## (1 0 1) Au₂MnGeS₄ surface (space group I-4, tetragonal)
r2SCAN results
remark: perhaps lowered by a distortion
surface energy: 0.16 J/m²

## (3 3 1) CuLi₂Sb surface (space group F-43m, cubic)
r2SCAN results
remark: may be polar
surface energy: 0.59 J/m²

## (3 3 1) pyrochlore Pt₂Y₂O₇ surface
r2SCAN results
remark: may be polar
surface energy: 1.94 J/m²

## Zr4N5 (space group C2/m), (201) surface
r2SCAN results
surface energy: 1.29 J/m²

## (0 0 1) TaMgNdCaO₆ surface (space group Pc, monoclinic)
r2SCAN results
surface energy: 1.42 J/m²

## (2 1 1) orthorhombic RbClO₄ surface
r²SCAN+rVV10 results
surface energy: 0.25 J/m²

## Ba2FeO4 (space group P21/c), (012) surface
r2SCAN results
surface energy: 0.69 J/m²

## YRh3Si2 (space group Imma), (101) surface
r2SCAN results
surface energy: 1.91 J/m²

## (1 0 1) Al₂SiTe surface (space group I-42d, tetragonal)
r2SCAN results
remark: may be polar
surface energy: 0.82 J/m²

## (10-10) Bi₆TeO₁₂ surface (space group R-3, rhombohedral)
r²SCAN+rVV10 results
surface energy: 0.50 J/m²

## SrLa2Te4 (space group I-42d), (112) surface
r2SCAN results
surface energy: 0.49 J/m²

## (10-11) rhombohedral double perovskite BiBa₂SbO₆ surface
r2SCAN results
surface energy: 0.77 J/m²

## Ga2BiP (space group I-42d), (102) surface
r2SCAN results
surface energy: 0.57 J/m²

## (0 1 0) Ga₃CoYGe surface (space group Cmcm, orthorhombic), without spin polarization
r2SCAN results
surface energy: 1.16 J/m²

## CaAgAs (space group P-62m), (20-21) surface
r2SCAN results
surface energy: 0.85 J/m²

## (2 0 -3) MgHo₄S₇ surface (space group C2/m, monoclinic)
r²SCAN+rVV10 results
surface energy: 0.83 J/m²

## (0001) IrTa₈ surface (space group R-3, rhombohedral)
r²SCAN+rVV10 results
surface energy: 3.23 J/m²

## AgZnGaTe3 (space group Cm), (100) surface
r²SCAN+rVV10 results
remark: may be polar
surface energy: 0.48 J/m²

## A15 Zr3Sn (space group Pm-3n), (210) surface
r2SCAN results
surface energy: 1.58 J/m²

## (1 0 0) CrNdSrO₄ surface (space group I4mm, tetragonal)
r2SCAN results
surface energy: 1.36 J/m²

## (21-30) FeY₆Sb₂ surface (space group P-62m, hexagonal)
r²SCAN+rVV10 results
surface energy: 1.12 J/m²

## (1 1 1) Rh₆Sr₅O₁₈ surface (space group Im-3, cubic)
r2SCAN results
remark: perhaps lowered by a distortion
surface energy: 0.97 J/m²

## AgCuZnSnTe4 (space group I-4), (112) surface
r²SCAN+rVV10 results
remark: may be polar
surface energy: 0.48 J/m²

## CaPtAl (space group Pnma), (102) surface
r2SCAN results
surface energy: 1.06 J/m²

## (1 0 3) HgCuAgSiTe₄ surface (space group I-4, tetragonal)
r2SCAN results
surface energy: 0.32 J/m²

## (1 1 1) ZrOS surface (space group P2₁3, cubic)
r²SCAN+rVV10 results
surface energy: 1.06 J/m²

## (2 2 1) inverse perovskite InLa₃O surface
r²SCAN+rVV10 results
surface energy: 1.23 J/m²

## wurtzite AlN (space group P63mc), (10-10) surface
r²SCAN+rVV10 results
surface energy: 2.62 J/m²

## MnP-type PdGe (space group Pnma), (101) surface
r²SCAN+rVV10 results
surface energy: 1.46 J/m²

## (1 0 -1) SrP₂ surface (space group P2₁/c, monoclinic)
r²SCAN+rVV10 results
surface energy: 0.84 J/m²

## (0 1 0) In₃AsSe₃ surface (space group Cm, monoclinic)
r²SCAN+rVV10 results
surface energy: 0.55 J/m²

## (1 0 1) Cu₃SiTe₄ surface (space group I-42m, tetragonal)
r²SCAN+rVV10 results
surface energy: 0.55 J/m²